First-principles data

Within HSE06, RbNdSe$_{2}$ (space group R$\bar{3}$m) (remark: 4f levels left out) is found to have a calculated least direct gap of 3.26 eV.
NaFeI$_{4}$ (space group I$\bar{4}$) was studied in HSE06, where its calculated least direct gap equals 2.43 eV and its calculated band gap with spin-orbit coupling equals 2.26 eV.
Ra3CdSi2O8 (space group P-3m1) was studied in HSE06, where its calculated least direct gap equals 5.13 eV, its calculated band gap with spin-orbit coupling equals 4.96 eV and its calculated least direct gap with spin-orbit coupling equals 5.04 eV.
C8H2Ni2O6 (space group R3m) was studied in HSE06, where its calculated least direct gap equals 3.80 eV.
RbSiH3 (space group P21/m) was studied in HSE06, where its calculated least direct gap equals 3.08 eV and its calculated band gap with spin-orbit coupling equals 2.81 eV.
Within HSE06, IrPSe (space group P2$_{1}$/c) is found to have a calculated least direct gap of 2.21 eV, a calculated band gap with spin-orbit coupling of 1.80 eV and a calculated least direct gap with spin-orbit coupling of 2.19 eV.
Al$_{2}$(Se$_{2}$O$_{5}$)(SeO$_{3}$)$_{2}$ (space group Pc) was studied in HSE06, where its calculated least direct gap equals 4.73 eV and its calculated band gap with spin-orbit coupling equals 4.70 eV.
Ac$_{2}$BrF$_{5}$ (space group Immm) was studied in HSE06, where its calculated least direct gap equals 6.72 eV, its calculated band gap with spin-orbit coupling equals 6.60 eV and its calculated least direct gap with spin-orbit coupling equals 6.60 eV.
Within HSE06, Sr$_{2}$PdSnO$_{6}$ (space group P2$_{1}$/c) is found to have a calculated least direct gap of 2.00 eV, a calculated band gap with spin-orbit coupling of 1.97 eV and a calculated least direct gap with spin-orbit coupling of 1.97 eV.
Within HSE06, BaCr$_{2}$S$_{4}$ (space group Pmmn) is found to have a calculated least direct gap of 2.48 eV.
Within HSE06, MgGe$_{3}$Br$_{8}$ (space group R$\bar{3}$m) is found to have a calculated least direct gap of 3.35 eV and a calculated band gap with spin-orbit coupling of 3.21 eV.
CsRb4I5 (space group R-3m) was studied in HSE06, where its calculated least direct gap equals 4.92 eV, its calculated band gap with spin-orbit coupling equals 4.58 eV and its calculated least direct gap with spin-orbit coupling equals 4.58 eV.
Within HSE06, BaZnSe$_{2}$ (space group Pmc2$_{1}$) is found to have a calculated least direct gap of 1.99 eV and a calculated band gap with spin-orbit coupling of 1.89 eV.
SrHg$_{2}$Cl$_{6}$ (space group C2/m) was studied in HSE06, where its calculated least direct gap equals 3.52 eV, its calculated band gap with spin-orbit coupling equals 3.42 eV and its calculated least direct gap with spin-orbit coupling equals 3.51 eV.
Cd2Zn2Te3Se (space group C2) was studied in HSE06, where its calculated least direct gap equals 1.76 eV, its calculated band gap with spin-orbit coupling equals 1.52 eV and its calculated least direct gap with spin-orbit coupling equals 1.52 eV.
Within r²SCAN+rVV10, C$_{9}$H$_{11}$FN$_{6}$O$_{2}$ (space group P$\bar{1}$) is found to have a calculated least direct gap of 3.40 eV.
CsKWS$_{4}$ (space group P2$_{1}$/m) was studied in HSE06, where its calculated least direct gap equals 2.90 eV, its calculated band gap with spin-orbit coupling equals 2.88 eV and its calculated least direct gap with spin-orbit coupling equals 2.89 eV.
stillwellite-type LaSiBO$_{5}$ (space group P3$_{1}$21) was studied in HSE06, where its calculated least direct gap equals 7.10 eV and its calculated band gap with spin-orbit coupling equals 7.05 eV.
Within HSE06, CsYIn2Br6 (space group R3) is found to have a calculated least direct gap of 4.07 eV and a calculated band gap with spin-orbit coupling of 3.75 eV.
Within HSE06, MgBe$_{2}$S$_{3}$ (space group Cc) is found to have a calculated least direct gap of 4.39 eV and a calculated band gap with spin-orbit coupling of 4.09 eV.
Within HSE06, Li3GaAs2 (space group Ibam) is found to have a calculated least direct gap of 0.98 eV and a calculated band gap with spin-orbit coupling of 0.52 eV.
Within HSE06, CsRbPtTe$_{2}$ (space group Imm2) is found to have a calculated least direct gap of 2.35 eV, a calculated band gap with spin-orbit coupling of 1.64 eV and a calculated least direct gap with spin-orbit coupling of 2.19 eV.
CsSn2VF8 (space group P-1) was studied in HSE06, where its calculated least direct gap equals 3.44 eV and its calculated band gap with spin-orbit coupling equals 3.41 eV.
Within HSE06, Cs$_{3}$TiCl$_{7}$ (space group P4/mbm) is found to have a calculated least direct gap of 3.07 eV and a calculated band gap with spin-orbit coupling of 3.03 eV.